Computed values

DD-PBE0 on HSE06 geometries run on antiferrodistortive SrTiO₃, zinc on the titanium site (ZnTi), charge -1, spin 1/2, about C1 symmetry, nucleus: O with 1 Ti at 1.96 Å, 1 Zn at 2.15 Å and 3 Sr at 2.51 to 3.01 Å, with the most spin (remark: this charge is never the stable one; some of the distortion may be the host's own) finished: isotropic ¹⁷O hyperfine coupling a = -31.4 MHz, axial ¹⁷O hyperfine coupling b (A∥ = a + 2b) = -77.8 MHz, quadrupole coupling eQVzz/h of ¹⁷O = -9.46 MHz, net spin on the atom (in its Voronoi cell) = 0.496 electrons
B3LYP-D4/C-PCM run on third intermediate in the aqueous cleavage of the Si-O bond of Si(OSiH3)(OH)2-OSiH3 (a cluster model of SiO2) by acid hydrolysis with H3O⁺, 4 further explicit waters, etchant at 1 mol/L, associative path; at this point: adduct finished: Si-O distance (bond to the leaving group) = 1.883 Å
PBEsol (partly with r2SCAN force constants) + T-matrix and Boltzmann transport run on zinc-blende BN, interstitial chromium (Crᵢ), neutral charge state, defect density 1×10²⁰ cm⁻³ (remark: the same calculation in r2SCAN missed its lab check; from a small supercell, whose images affect the defect strongly; rough, as a distortion around the defect is nearly unstable) finished: mean phonon-defect scattering rate (3 THz) = 450 ns⁻¹, mean phonon-defect scattering rate (4 THz) = 190 ns⁻¹, mean phonon-defect scattering rate (6 THz) = 77 ns⁻¹, mean phonon-defect scattering rate (8 THz) = 300 ns⁻¹, mean phonon-defect scattering rate (12 THz) = 250 ns⁻¹, mean phonon-defect scattering rate (16 THz) = 230 ns⁻¹
DD-PBE0 on HSE06 geometries run on β-Si3N4 [P63/m], interstitial Ag, charge -2, spin 1/2, about Cs symmetry, nucleus: Si with 4 N at 1.80 to 1.92 Å and 1 Si at 2.37 Å, with the most spin, mean of 2 alike (remark: this charge is never the stable one) finished: net spin on the atom (in its Voronoi cell) = 0.187 electrons